Calculated properties

[PBEsol] Si5C in P-4m2, Ge substituting for C, 1 in 8: ΔE_sub = -0.5 eV
[r2SCAN] triclinic Ba6PtAs2 in P-1, Pd-for-Pt substitution, 1 out of 4: ΔE_sub = 0.8 eV
[PBEsol] tetragonal MgTiNi2Sb2 in I-42d, Co-for-Ni substitution, 1 out of 8 (remark: doubtful: it relaxed to a cell whose proportions differ from the given one's by over 8%): ΔE_sub = 0.4 eV
[PBEsol] cubic MgIrPtZn in F-43m, Ag-for-Pt substitution, 1 out of 8: ΔE_sub = 1.0 eV